crystal; space group; case; method; remark; result; expt.
tetragonal TiVGe; I4/mmm; uniaxially strained by +0.5% along [100]; MACE-MPA-0 (machine-learned potential); -; mean atomic volume 15.2 Å3/atom; -
monoclinic RhPt5; C2/m; -; r²SCAN+SOC; -; density of states N(E) averaged over approximately EF ± 0.2 eV 1.684 states/eV per atom; -
orthorhombic GaAl2P3; Imm2; -; GGA-PBEsol; -; "Voigt–Reuss–Hill shear modulus 48.02 GPa; E_Hill 121.5 GPa; νH 0.265; theoretical Vickers hardness (Hv, empirical model) 7.251 GPa; longitudinal wave speed cL in a polycrystal 7.144 km s⁻¹"; -
C38-type manganese aluminum germanide; -; uniaxially strained by -2% along [001]; r²SCAN; -; "density of states N(E) averaged over approximately EF ± 0.2 eV 0.327 states/eV per atom; spin polarization near the Fermi level 43.86 %; highest spin moment of any atom 2.564 μ_B; energy relative to the unstrained structure 4.518 meV/atom; uniaxial normal stress (compression negative) -5.051 GPa"; unstrained MnAlGe (Cu2Sb type, P4/nmm): ordered moment = 1.7 μB (for Mn, M(I) site)
tetragonal ScAu2Sn; I4/mmm; -; r²SCAN+SOC; -; ΔHf -0.59 eV/atom; -
orthorhombic CoNiAgIr; Pmm2; +1% strain along [010], no Poisson relaxation; HSE; -; "density of states N(E) averaged over approximately EF ± 0.2 eV 0.334 states/eV per atom; spin polarization near the Fermi level -16.46 %; highest spin moment of any atom 2.353 μ_B; energy relative to the unstrained structure 1.286 meV/atom; uniaxial normal stress (compression negative) 2.889 GPa"; -
monoclinic Fe2RuCo3Ga6; C2/m; -; SevenNet-l3i5 (machine-learned potential); doubtful: the cell and its end members may not have kept one structure; mixing enthalpy with respect to P4/mmm FeCoGa2 and P4/mmm RuCoGa2 14.58 meV/atom; -
hexagonal MgAl2B6; P6/mmm; -; r²SCAN; -; resistivity ρ at 300 K 2.8 uOhm cm; -
orthorhombic MgZnLa4N4; Cmmm; -; r²SCAN; -; "density of states N(E) averaged over approximately EF ± 0.4 eV 0.322 states/eV per atom; highest Γ-point phonon frequency of the simulation cell 468.2 cm-1"; -
rock-salt SrSe; Fm-3m; -3.6% biaxial strain in the (001) plane; r²SCAN; -; "energy relative to the unstrained structure 33.79 meV/atom; ⟨σ∥⟩ (tension positive) -5.261 GPa"; -
tetragonal RbIn4I5; I4/m; -; LDA; -; mean atomic volume 39.0 Å3/atom; -
tetragonal RbAuSe2; P4/mbm; -; WC; -; electron band mass 0.65 mₑ; -